Formula, Symmetry, Case, experiment, Theory, Remark, Result
Al1 As1 B2 P2, "I4̄m2, #119", -, -, SevenNet-0 (machine-learned potential), -, atomic volume 15.1 Å^3/atom
Al1 Ga3 N2 P1 Sb1, "Cm, #8", "(1,1) superlattice", -, PBEsol, -, avg. distance from P to its 4 NNs 2.336 angstrom; avg. distance from Sb to its 4 NNs 2.708 angstrom
HfZrO₄ (hafnium zirconium oxide), "Pc, #7", -, -, HSE06, -, calculated band gap 5.37 eV
C1 Hf4 N3, "C2/m, #12", -, -, PET-OMat-S (machine-learned potential), -, Hill shear modulus 151.0 GPa; modulus of elasticity (Hill average) 377.0 GPa; largest normal-mode wavenumber at the simulation cell's Brillouin-zone center 616.4 cm⁻¹; ν_VRH 0.248; polycrystalline longitudinal sound velocity 5.801 km/s; transverse sound velocity vt of the polycrystalline aggregate 3.357 km/s
As1 Ba1 Br1, "Cc, #9", -, -, PBEsol, -, avg. distance from As to its 2 NNs 2.748 angstrom
Ge1 Mo1 Si1, "I4mm, #107", -, -, MACE-MPA-0 (machine-learned potential), -, formation enthalpy -0.30 eV/atom
Ba₂CoAgAs₂ (barium cobalt silver arsenide), "Pmm2, #25", -, -, MACE-MPA-0 (machine-learned potential), -, atomic volume 26.8 Å^3/atom
Mo1 S1 Te1, -, "two-dimensional crystal, bilayer, 180° twist, S on top of Te", -, r2SCAN, doubtful: the gap is so narrow that the bands may be crossed or inverted, calculated band gap 0.06 eV
FeNiGe, P63/mmc, -, -, PBE, -, magnetic moment 0.79 μB/atom
intermetallic Fe₆NiPt, "P4/mmm, #123", "(2,2) superlattice", -, PBEsol, -, D_calc 10.35 g cm⁻³; average nearest-neighbor distance 2.472 angstrom; a-axis length 3.897 angstrom; cell parameter along the c axis 12.44 angstrom; avg. distance from Ni to its 8 NNs 2.438 angstrom; avg. distance from Pt to its 8 NNs 2.550 angstrom
Bi₂ScAlO₆ (bismuth scandium aluminum oxide), "R3, #146", "(1,1) superlattice", -, RPBE, doubtful: it includes the strain energy of another functional's geometry, formation enthalpy -2.00 eV/atom
F2 Lu1 N1 P1 Sb1, "Pm, #6", "(2,2) superlattice", -, PBE, -, D_calc 5.751 g cm⁻³; average nearest-neighbor distance 2.152 angstrom; a-axis length 7.081 angstrom; cell parameter along the b axis 3.756 angstrom; cell parameter along the c axis 8.324 angstrom; β angle of the conventional unit cell 98.01 °
TaTiNb2C2, P3m1, 1 + 1 superlattice, -, vdW-DF-cx, doubtful: it includes the strain energy of another functional's geometry, formation enthalpy -0.63 eV/atom
intermetallic In₂MnNi, "P4/mmm, #123", -, -, LDA, -, density of states within about 0.4 eV of the Fermi energy 0.587 states/eV per atom; spin polarization near the Fermi level -24.77 %; maximum site-projected spin moment 3.546 Bohr magnetons
ZrTiSi₂ (zirconium titanium silicide), "Pmn2₁, #31", -, -, PBE, doubtful: it includes the strain energy of another functional's geometry, formation enthalpy -0.83 eV/atom
rock-salt ZrN, Fm-3m, -, formation enthalpy -87 kcal/mol (298 K), PET-OMat-S (machine-learned potential), -, formation enthalpy -1.82 eV/atom